DFT results

We ran LDA on GeBi4Se7 [P-3m1] and found that its hole effective mass (harmonic mean over directions) is 0.194 m_0.

We ran LDA on C4H10Br2CuN10 [P-1] (8 GPa) (remark: doubtful) and found that its hole effective mass (harmonic mean over directions) is 4.319 m_0.

When Bi4Ge3O12 [I4/mmm] ([110] axis strained uniaxially by +1.5%) is calculated with r2SCAN+D3(BJ), the average transverse strain is -0.528 %.

When La2ScInO6 [P21/c] is calculated with r2SCAN, the theoretical lowest direct band-gap energy E_dir is 4.326 eV.

We ran rSCAN on GaVO4 [Cmcm] ([100] axis strained uniaxially by +1.5%) and found that its theoretical lowest direct band-gap energy E_dir is 3.595 eV.

When Ag5CuO2Te [P4/mmm] is calculated with WC (remark: doubtful: it includes the strain energy of another functional's geometry), the formation enthalpy is 0.02 eV atom⁻¹.

When Pb4SSe2Te [P4/mmm] is calculated with MACE-MPA-0 (machine-learned potential), the formation enthalpy is -0.51 eV atom⁻¹.

We ran r2SCAN on Cr8Co6PdPt [P2/m] and found that its average DOS within approximately ±0.4 eV of the Fermi level is 0.832 states/eV per atom, its spin polarization near the Fermi level is 85.76 %, its Hill shear modulus is 108.4 GPa, its Young's modulus (Voigt–Reuss–Hill average) is 278.0 GPa, its maximum site-projected spin moment is 2.489 μ_B and its Poisson's ratio (Voigt–Reuss–Hill average) is 0.282.

We ran AK13 on Mg2V2O7 [C2/m] and found that its hole effective mass (harmonic mean over directions) is 2.649 m_0.

We ran PBEsol on Ag2PtF6 [P-3m1] (lattice fixed to that of K2PtF6) (remark: doubtful) and found that its hole effective mass (harmonic mean over directions) is 6.033 m_0.

When EuCu4P3 [P4/mmm] is calculated with PBEsol+SOC, the average DOS within approximately ±0.2 eV of the Fermi level is 0.504 states/eV per atom, the maximum site-projected spin moment is 6.413 μ_B and the largest absolute orbital contribution to an atom's magnetic moment is 0.325 μ_B.

When Zr3TaSn2 [P-3m1] is calculated with PBEsol, the lowest optical phonon frequency at Γ (imaginary shown as negative) is 78.29 cm^-1.

We ran HISS on cubic BaZrO3 ((110) plane strained biaxially by -3%, remaining dimensions unchanged) and found that its theoretical E_gap is 5.53 eV. In the lab, unstrained BaZrO3 (cubic perovskite, Pm-3m) shows a band gap of 5.3 eV.

When Ti3SbO2 [P-3m1] (12 GPa) is calculated with HISS, the average DOS within approximately ±0.2 eV of the Fermi level is 0.461 states/eV per atom.

When Co2AgAl4 [R-3m] (nonmagnetic calculation) is calculated with r2SCAN-L, the average DOS within approximately ±0.4 eV of the Fermi level is 0.675 states/eV per atom.

When Ca6Sc2O [Fm-3m] is calculated with HISS, the average DOS within approximately ±0.2 eV of the Fermi level is 0.786 states/eV per atom, the Hill shear modulus is 12.55 GPa, the Young's modulus (Voigt–Reuss–Hill average) is 33.00 GPa, the single-crystal elastic constant C11 is 35.04 GPa, the single-crystal elastic constant C12 is 27.10 GPa and the single-crystal elastic constant C44 is 25.73 GPa.